First-principles data

TiO1.71N0.19 on top of Ge7Sn was studied in dielectric-dependent PBE0 (remark: a learned potential made the glass; this method failed its lab check), where its computed band gap of the dielectric equals 3.911 eV.
Within r²SCAN+rVV10 with HSE06 band edges, the hcp Lu (10-10)/orthorhombic GeS (100) interface (remark: this method failed a lab check: a barrier's change between two metals on one substrate) is found to have an n-type Schottky barrier of 0.92 eV and a p-type Schottky barrier of 0.77 eV.
cubic GaP (110) covered by monoclinic MoO2 (010) was studied in r²SCAN+rVV10 (remark: this method failed a lab check: work of separation), where its work per unit area to separate the interface into two free surfaces equals 0.94 J/m^2.
Within r²SCAN+rVV10 with HSE06 band edges, a cubic FeSi (110)/orthorhombic Sb2S3 (100) stack is found to have a valence band offset (FeSi relative to Sb2S3) of 0.50 eV and a conduction band offset (FeSi relative to Sb2S3) of 0.17 eV.
Within r²SCAN+rVV10, a tetragonal AlInAs2 (001) [zincblende (100)]/tetragonal CdSnP2 (100) stack, fit 3 (remark: not checked against measurements) is found to have a valence band offset (AlInAs2 relative to CdSnP2) of 0.12 eV and a conduction band offset (AlInAs2 relative to CdSnP2) of 0.42 eV.
Within r2SCAN, the Bi–Ge (110) interface is found to have an interface energy of 0.53 J/m^2.
Within r2SCAN, amorphous Tb0.8B0.2O1.5 on 4H-SiC (remark: a learned potential made the glass) is found to have a gate insulator density ρ_ins of 7.286 g/cm3 and a high-frequency dielectric constant of the insulator of 3.639.
Within a dielectric-dependent hybrid with spin–orbit coupling, the KTaO3/CaHfO3 heterojunction, (001) orientation, at the in-plane lattice constant of KTaO3 is found to have a valence band offset (KTaO3 relative to CaHfO3) of 0.260 eV, a computed energy gap of KTaO3 of 3.775 eV and a computed energy gap of CaHfO3 of 6.695 eV.
Within r²SCAN+rVV10 with HSE06 band edges, SnSe2 on MgAl2S4 (remark: this method failed a lab check: barrier for holes) is found to have a valence band offset (MgAl2S4 relative to SnSe2) of 0.559 eV.
Within r²SCAN+rVV10 with HSE06 band edges, I4/mcm RbN3(112) on I4/mmm Bi2O2Se(103) is found to have a valence band offset (RbN3 relative to Bi2O2Se) of -0.95 eV.
Within r2SCAN, the Y3Si5–Si (111) interface, with interfacial Zr is found to have an interface energy of -0.28 J/m^2.
an orthorhombic Si2CN4 (100)/hexagonal CdS (11-20) stack was studied in r²SCAN+rVV10 with HSE06 band edges, where its valence band offset (Si2CN4 relative to CdS) equals -0.31 eV and its conduction band offset (Si2CN4 relative to CdS) equals 3.27 eV.
GaN (11−20) with an Ir (001) overlayer was studied in r²SCAN+rVV10 (remark: this method failed its lab check), where its reversible work per unit area to separate the interface into two free surfaces equals 2.86 J/m^2, its work of adhesion (capped at twice the metal surface energy) equals 2.86 J/m^2 and its contact angle (CA) equals 101 deg.
WSe2 monolayer covered by perovskite LaLuO3 (100) was studied in r²SCAN+rVV10 (remark: an idealized interface; this method failed its lab check), where its clamped-ion interfacial 1/C equals 6.9 m²/F and its extra SiO₂-equivalent thickness with electronic screening only equals 2.4 Å.
Si0.8La0.2O1.9 on top of 4H-SiC was studied in r²SCAN with hybrid band edges (remark: a learned potential made the glass; this method failed a lab check: barrier for electrons), where its conduction-band offset ΔE_c (Si0.8La0.2O1.9 minus 4H-SiC) equals 2.446 eV.
1L-WTeSe/1L-HfNBr was studied in r²SCAN+rVV10 with HSE06 band edges, where its conduction band offset (WTeSe relative to HfNBr) equals 0.139 eV.
monoclinic Te2O5 (001) covered by cubic Pd3Sn (111) was studied in r²SCAN+rVV10, where its shortest nearest-neighbour distance across the interface equals 2.13 Å and its interface dipole equals -0.70 eV.
Within r²SCAN with HSE06 band edges, the HfSi–β-Ga2O3 (001) interface (remark: this method failed its lab check) is found to have an n-type Schottky barrier of 0.00 eV and a p-type Schottky barrier of 4.19 eV.
Within r²SCAN+rVV10, I4/mmm Gd2BiO2(103) on I4/mcm SrS2(112) (remark: this method failed a lab check: work of separation) is found to have a work per unit area to separate the interface into two free surfaces of 1.09 J/m^2.
rhombohedral Bi2Se3 (0001) covered by tetragonal MoSi2 (101) was studied in r²SCAN+rVV10, where its shortest nearest-neighbour distance across the interface equals 2.26 Å and its interface dipole equals 0.15 eV.
a monoclinic ZnV2O6 (001)/TiO2 (101) [P42/mnm] stack was studied in r²SCAN+rVV10 with HSE06 band edges, where its valence band offset (ZnV2O6 relative to TiO2) equals -1.18 eV and its conduction band offset (ZnV2O6 relative to TiO2) equals -0.97 eV.
Within r²SCAN+rVV10, Al2SiO5 (101) with a Mo (110) overlayer is found to have a metal–substrate distance of 1.63 Å.
Within dielectric-dependent PBE0, amorphous Zn1O0.73N0.18 on monolayer WS2 (remark: a learned potential made the glass; this method failed its lab check) is found to have a computed band gap of the dielectric of 2.159 eV.
the Ni3Si–Si (001) interface, with interfacial Zn was studied in r²SCAN with HSE06 band edges (remark: this method failed its lab check), where its n-type Schottky barrier equals 0.59 eV and its p-type Schottky barrier equals 0.52 eV.